With SCAN, we obtain for Ti2Si5C7 (R3m, no. 160) (remark: doubtful: it includes the strain energy of another functional's geometry) a formation energy from the elements of -0.2 eV per atom.

Calculations on a TaPt(001) slab (Pmma, no. 51) (5.0 Å thin film) with PBEsol yield a surface energy γ of 2.6 J m-2.

With PBEsol, we obtain for AgAl3In2Se8 (P-4, no. 81) an average volume per atom of 26 A^3/atom.

Calculations on CdCuBi4S8 (C2/m, no. 12) with BLYP yield a calculated electronic band gap of 0.0 eV.

With PET-OMAD-S (machine-learned potential), we obtain for TiNbMo (P3m1, no. 156) a Hill-averaged shear modulus G_H of 48.31 GPa, a Young's modulus (Voigt–Reuss–Hill average) of 131.8 GPa, an elastic stiffness c11 of 225.0 GPa, an elastic stiffness c12 of 140.6 GPa, an elastic stiffness c13 of 131.4 GPa and an elastic stiffness c33 of 201.9 GPa.

With PBEsol, we obtain for CuCdBi (F-43m, no. 216) a bulk modulus of 72 GPa.

With HSE06, we obtain for substitutional Ge on the As site (Ge_{As}) in Sr2YAsO6 (R-3, no. 148) (substitution level 1/4) a calculated largest spacing between adjacent energy levels near the Fermi level of 5.649 eV and a calculated gap between the highest occupied and lowest unoccupied levels of 0.000 eV.

With LDA, we obtain for the (001) surface of HfNi2Te3 (C2/m) (7.1 Å film) a workfunction of 4.8 eV.

With rVV10+U, we obtain for substitutional Bi on the Si site (Bi_{Si}) in wurtzite-stannite Cu2MnSiSe4 (substitution level 1/4) a total spin moment m_s of the cell of 19 μ_B and a largest local magnetic moment (spin contribution) of 4.508 μ_B.

Calculations on a neutral Na vacancy (V_{Na}) (site 1 of 2) in Na2SrPbCl6 (R3, no. 146) (40-atom simulation cell, with respect to the elemental phases) with r2SCAN+rVV10 (remark: doubtful: it includes the strain energy of another functional's geometry) yield a defect formation energy of 5.0 eV.

With r2SCAN, we obtain for LiAuH2 (R-3m, no. 166) a formation energy from the elements of -0.3 eV per atom.

With r2SCAN, we obtain for NaRhS2 (P-3m1, no. 164) a formation energy from the elements of -1.0 eV per atom.

With r2SCAN, we obtain for Si substituting for As in Cu2AsO4 (I41/amd) (1 in 4) an average DOS within approximately ±0.4 eV of the Fermi level of 0.276 states/eV per atom, a spin polarization P close to the Fermi level of -99.75 %, a total spin moment m_s of the cell of 5 μ_B and a largest local magnetic moment (spin contribution) of 0.478 μ_B.

Calculations on the (010) surface of V5Si (Cmmm) (12.2 Å film) with HSE06 yield a calculated electronic band gap of 0.0 eV.

With PBEsol, we obtain for Sr3Mg2Zn7 (C2/m) an average DOS within approximately ±0.4 eV of the Fermi level of 0.510 states/eV per atom.

With r2SCAN, we obtain for a neutral F interstitial in Li4Mg2SiGe (Cmm2) (32-atom cell) a maximum host-atom displacement Δr_max of 0.707 Å.

With vdW-DF2, we obtain for GaSiO3 (P-31m, no. 162) (remark: doubtful: it includes the strain energy of another functional's geometry) a formation energy from the elements of -2.2 eV per atom.

Calculations on a BeCd2O3(110) slab (Cmc21, no. 36) (10.0 Å thin film) with r2SCAN yield a conduction band minimum below the vacuum level of 4.9 eV.

Calculations on substitutional Pb on the Sn site (Pb_{Sn}) (site 3 of 3) in Sn3Ge4Te7 (Cm, no. 8) (substitution level 1/12) with PBEsol yield an average distance from the dopant site to its 6 nearest neighbors of 3.180 Å.

Calculations on a LaYAuZn(110) slab (P4mm, no. 99) (5.1 Å thin film) with PBEsol yield a surface energy γ of 1.0 J m-2.

With rev-vdW-DF2, we obtain for a sheet of 1T-chromium ditelluride (3L) a mean NN distance of 2.684 Å, an out-of-plane distance between the outermost atoms of 15.45 Å and a mean interlayer distance of 6.128 Å.

With BEEF-vdW, we obtain for Nb8Mo6FeNi (Fmmm, no. 69) (remark: doubtful: it includes the strain energy of another functional's geometry) a formation energy from the elements of -0.1 eV per atom.

With PBEsol, we obtain for substitutional Na on the Li site (Na_{Li}) in LiRuO3 (R-3c, no. 167) (substitution level 1/8) (remark: doubtful: a missing or small moment may come from starting with too little spin, or none) an average DOS within approximately ±0.4 eV of the Fermi level of 0.622 states/eV per atom.

With r2SCAN+rVV10, we obtain for HgSe (Pnma) a calculated electronic band gap of 0.4 eV. Experiment gives HgSe (F-43m) a band gap of 0.0 eV (zero-gap material).

With r2SCAN+rVV10, we obtain for substitutional Ni on the Si site (Ni_{Si}) in zinc orthosilicate-V (Imma, no. 74) (substitution level 1/4) (remark: doubtful: it includes the strain energy of another functional's geometry) a substitution energy of 7.5 eV.

Calculations on Ca5Ir3S6O6 (P-62m, no. 189) with optB88-vdW (remark: doubtful: it includes the strain energy of another functional's geometry) yield an excess enthalpy over a mechanical mixture of P-62m Ca5Ir3O12 and P-62m Ca5Ir3S12 of 288.1 meV per atom.

With HSE06, we obtain for a neutral Cu interstitial in ZnSnO3 (R32) (40-atom cell) a calculated gap between the highest occupied and lowest unoccupied levels of 0.000 eV.

Calculations on Cs2GeAs2 (Ibam, no. 72) with r2SCAN yield a calculated largest spacing between adjacent energy levels near the Fermi level of 1.196 eV and a calculated gap between the highest occupied and lowest unoccupied levels of 1.196 eV.

Calculations on a sheet of CaPS3 (C2/m) (1 layer) with PET-MAD-S 1.6+D3(BJ) (machine-learned potential) yield a cleavage energy of 0.2 J m-2.

Calculations on the (100) surface of Ca2Pb (Pnma) (11.0 Å film) with HSE06 (remark: doubtful: it includes the strain energy of another functional's geometry) yield a surface energy γ of 0.6 J m-2.

Calculations on a NaSnF2Br(010) slab (P21/m, no. 11) (4.0 Å thin film) with HSE06 (remark: doubtful: it includes the strain energy of another functional's geometry) yield a surface energy γ of 0.1 J m-2.

With DD-PBE0, we obtain for a neutral Ga-on-Al antisite (site 1 of 2) in Ga6Al2P3As5 (Pm) (32-atom cell) a calculated largest spacing between adjacent energy levels near the Fermi level of 1.642 eV and a calculated gap between the highest occupied and lowest unoccupied levels of 1.642 eV.